Calculated properties

compound	system	method	remark	result
the aqueous oxidation of the In-Sb bond of In(OH)2(H2O)-SbH2 (a cluster model of InSb) by Br2	3 further explicit waters, etchant at 1 mol/L, an alternative to the lowest path found, one-step oxidation	ωB97M-V/C-PCM//B3LYP-D4	this method missed its lab check; the metal has fewer neighbors than in many solids, so may react far more easily than its film; the metal may hold too few waters; ωB97M-V's barriers on metals are below measured ones	activation free energy at 25 °C (largest rise from the reactants or any earlier minimum) 17.2 kJ/mol
amorphous SiO2 with 4.1×10¹⁴ F atoms/cm²	ligand transfer F* + In(CH3)3 → CH3* + InF(CH3)2, which hands CH3 to a top Si atom (originally bonded to 3 O and 1 F), surface unit cell of 1.45 nm²	transition-state theory on ωB97M-V//r2SCAN+rVV10 with a CCSD(T) cluster correction	r2SCAN+rVV10 missed its lab check on barriers; one patch of a glass that a learned potential made; the surface is metastable, as it has a lower form	common logarithm of the reaction frequency per free site in s⁻¹ at 150 °C, gas supplied at 1 Torr -10.8; common logarithm of the reaction frequency per free site in s⁻¹ at 250 °C, gas supplied at 1 Torr -8.8; common logarithm of the reaction frequency per free site in s⁻¹ at 350 °C, gas supplied at 1 Torr -7.4; lg(k/s⁻¹) at 150 °C, reactant already adsorbed -6.5; lg(k/s⁻¹) at 250 °C, reactant already adsorbed -3.2; lg(k/s⁻¹) at 350 °C, reactant already adsorbed -0.9